Simulation summary

formula; space group; case; theory; remark; calculated minimum direct band gap [eV]
CoAsS; Pca21; (010) surface, 16.5 Å film; DFT-LDA; doubtful: the gap is so narrow that the bands may be crossed or inverted; 0.167
CdSn3Se4; R-3m; (10-10) surface, 6.0 Å film; HSE06 hybrid DFT; -; 0.648